Crystal  System  Theory  Remark  Result
Si vacancy near the interface of HfO2/SiO2 on Si0.75Ge0.25(001) strained to Si  1.7 Å into the Si0.75Ge0.25 from interface 1, the upper (001) face of Si0.75Ge0.25 against SiO2, at a site bonded to 1 Ge + 3 Si  HSE06  one site in one model; a metastable level; a nearby site is lower; a lower state of another sort isn't counted; includes a wider rearrangement of the stack; this method missed its lab check  vertical transition level relative to the valence band maximum of Si0.75Ge0.25, q = 0 → -1 0.58 eV; lattice relaxation energy following the vertical 0 → -1 transition 0.18 eV; vertical transition level relative to the valence band maximum of Si0.75Ge0.25, q = -1 → 0 0.21 eV; lattice relaxation energy following the vertical -1 → 0 transition 0.19 eV; mass-weighted structural difference between the equilibrium geometries in charge states 0 and -1 2.6 amu^½ Å
an N dangling bond (backed by two Si) near the interface of nitrided SiO2 on Si0.75Ge0.25(110) strained to Si  0.2 Å into the Si0.75Ge0.25 from interface 2  HSE06  one site in one model; the defect moves or rebonds away from this site; this method failed its lab check on Si and SiC  vertical transition level relative to the valence band maximum of Si0.75Ge0.25, q = +1 → 0 0.58 eV; lattice relaxation energy following the vertical +1 → 0 transition 0.23 eV; vertical transition level relative to the valence band maximum of Si0.75Ge0.25, q = 0 → +1 -0.07 eV; lattice relaxation energy following the vertical 0 → +1 transition 0.43 eV; mass-weighted structural difference between the equilibrium geometries in charge states +1 and 0 2.8 amu^½ Å
Si vacancy near the pseudomorphic Si0.75Ge0.25/Si(001) interface  2.1 Å from interface 1 on the Si0.75Ge0.25 side, site with 4 Si neighbors  HSE06  one site in one model; one charge is only metastable; a nearby site is lower; a lower state of another sort isn't counted; this method missed its lab check  vertical transition level relative to the valence band maximum of Si0.75Ge0.25, q = +1 → 0 0.02 eV; lattice relaxation energy following the vertical +1 → 0 transition 0.23 eV; mass-weighted structural difference between the equilibrium geometries in charge states +1 and 0 5.0 amu^½ Å